Calculated properties

Formula & Symmetry & System & Method & Result \\
\hline
NbRu2RhAl2 & P4mm & Ag substituting for Ru (14-fold site), 1 in 8 & BEEF-vdW & density of electronic states g(E) within roughly 0.4 eV on either side of the Fermi level 0.609 states/eV per atom \\
W2As3 & C2/m & - & r2SCAN+SOC & density of electronic states g(E) within roughly 0.4 eV on either side of the Fermi level 0.345 states/eV per atom \\
Ba2InGa3Ge4 & P-4m2 & neutral point defect v_Ge (site 3 of 3), 30-atom cell & r2SCAN & density of electronic states g(E) within roughly 0.4 eV on either side of the Fermi level 0.350 states/eV per atom \\
ZrSnTe2S2 & - & two-dimensional crystal & PBEsol & density of electronic states g(E) within roughly 0.4 eV on either side of the Fermi level 0.249 states/eV per atom \\
Sr2MgAu4Ge3 & P-4m2 & neutral Au vacancy (site 3 of 3), 30-atom cell & r2SCAN & density of electronic states g(E) within roughly 0.4 eV on either side of the Fermi level 0.402 states/eV per atom \\
MgY2ZnCd3 & Cm & - & r2SCAN & density of electronic states g(E) within roughly 0.4 eV on either side of the Fermi level 0.570 states/eV per atom; Hill shear modulus 26.97 GPa; E_VRH 70.64 GPa; E_mix (ref. MgY2Zn4 and MgY2Cd4, both C2/m) 6.132 meV per atom; Poisson's ratio (Hill) 0.310; longitudinal wave velocity of the polycrystalline aggregate 3.973 km/s \\
Ti2TaC2N & P-3m1 & neutral point defect v_Ta, 24-atom cell & PBEsol & density of electronic states g(E) within roughly 0.4 eV on either side of the Fermi level 0.234 states/eV per atom \\
SnSi2Ge3C2 & Pmm2 & - & HSE06 & density of electronic states g(E) within roughly 0.4 eV on either side of the Fermi level 0.220 states/eV per atom \\
YRuRh2C & P4/mmm & neutral point defect v_Rh, 30-atom cell & PBEsol & density of electronic states g(E) within roughly 0.4 eV on either side of the Fermi level 0.506 states/eV per atom \\
Pt7PdGe2Si6 & Pm & neutral point defect v_Pt (site 2 of 7), 32-atom cell & r2SCAN+D3(BJ) & density of electronic states g(E) within roughly 0.4 eV on either side of the Fermi level 0.236 states/eV per atom \\
HfW3N2 & P4mm & - & vdW-DF & density of electronic states g(E) within roughly 0.4 eV on either side of the Fermi level 0.320 states/eV per atom \\
AgCu4AuSn2 & Amm2 & point defect Mg_Ag, 1 in 4 & PBEsol & density of electronic states g(E) within roughly 0.4 eV on either side of the Fermi level 0.258 states/eV per atom \\
Nb9SeS8 & R3m & far pair & PBEsol & density of electronic states g(E) within roughly 0.4 eV on either side of the Fermi level 0.589 states/eV per atom; pair interaction energy (negative = attractive) -0.051 eV \\
Ti2NbB4 & Immm & - & HSE06 & density of electronic states g(E) within roughly 0.4 eV on either side of the Fermi level 0.216 states/eV per atom \\
Ti2RuNiGe2 & Pmn21 & point defect In_Ge (next to 1 Ni, 3 Ru and 5 Ti), 1 in 8 & r2SCAN+SOC & density of electronic states g(E) within roughly 0.4 eV on either side of the Fermi level 0.651 states/eV per atom \\
V4In2CN & P-3m1 & point defect Si_C, 1 in 4 & SOGGA & density of electronic states g(E) within roughly 0.4 eV on either side of the Fermi level 0.790 states/eV per atom \\
Pd8InAl2 & P-1 & - & r2SCAN & density of electronic states g(E) within roughly 0.4 eV on either side of the Fermi level 0.371 states/eV per atom \\
Hf2InC MAX phase & P63/mmc & point defect Ta_Hf, 6.25% Ta & r2SCAN & density of electronic states g(E) within roughly 0.4 eV on either side of the Fermi level 0.248 states/eV per atom \\
filled skutterudite NdRu4Sb12 & - & point defect Pd_Ru, 12.5% Pd & r2SCAN & density of electronic states g(E) within roughly 0.4 eV on either side of the Fermi level 0.347 states/eV per atom; DOS spin polarization near EF 63.86 %; total magnetic moment per cell 6.082 Bohr magnetons; largest single-site spin moment (m_max) 2.954 Bohr magnetons \\
Mg3La2YAg3 & Amm2 & - & LAK & density of electronic states g(E) within roughly 0.4 eV on either side of the Fermi level 0.857 states/eV per atom \\
Nb2MoS5Se & Cm & - & r2SCAN+D3(BJ) & density of electronic states g(E) within roughly 0.4 eV on either side of the Fermi level 0.607 states/eV per atom; Hill shear modulus 33.47 GPa; E_VRH 83.05 GPa; Poisson's ratio (Hill) 0.240 \\
Ti8Nb8Mo15Pb & Immm & - & r2SCAN & density of electronic states g(E) within roughly 0.4 eV on either side of the Fermi level 1.021 states/eV per atom \\
WPt6Au & P4/mmm & point defect Cu_Au, 1 in 4 & HSE06 & density of electronic states g(E) within roughly 0.4 eV on either side of the Fermi level 0.499 states/eV per atom \\
Pt2In3 & P-3m1 & point defect Fe_In (6-fold site), 16.7% Fe & r2SCAN & density of electronic states g(E) within roughly 0.4 eV on either side of the Fermi level 0.376 states/eV per atom; DOS spin polarization near EF -31.26 %; total magnetic moment per cell 3.7 Bohr magnetons; largest single-site spin moment (m_max) 3.490 Bohr magnetons \\
HfNbPtS6 & P3m1 & neutral S-on-Hf antisite, 36-atom cell & r2SCAN+D3(BJ)-ATM+SOC & density of electronic states g(E) within roughly 0.4 eV on either side of the Fermi level 0.222 states/eV per atom \\
MoP & P-6m2 & - & HSE06 & density of electronic states g(E) within roughly 0.4 eV on either side of the Fermi level 0.302 states/eV per atom \\
Mg3Tl4Al2 & C2/m & - & PBEsol & density of electronic states g(E) within roughly 0.4 eV on either side of the Fermi level 0.402 states/eV per atom \\
Mg3Y3CuGe2 & P-62m & neutral point defect Cu_Y, 27-atom cell & HSE06 & density of electronic states g(E) within roughly 0.4 eV on either side of the Fermi level 0.235 states/eV per atom \\
Hf3Ti2C5 & C2/m & point defect Nb_Ti, 1 in 6 & r2SCAN+SOC & density of electronic states g(E) within roughly 0.4 eV on either side of the Fermi level 0.149 states/eV per atom \\
Pd3Te4 & C2/m & neutral Pd vacancy (7-fold site), 28-atom cell & r2SCAN & density of electronic states g(E) within roughly 0.4 eV on either side of the Fermi level 0.515 states/eV per atom \\
Pt3In4 & R-3m & - & HSE12s & density of electronic states g(E) within roughly 0.4 eV on either side of the Fermi level 0.359 states/eV per atom \\
A15 Nb3Sn & Pm-3n & point defect As_Nb, 1 in 24 & PBEsol & density of electronic states g(E) within roughly 0.4 eV on either side of the Fermi level 0.948 states/eV per atom \\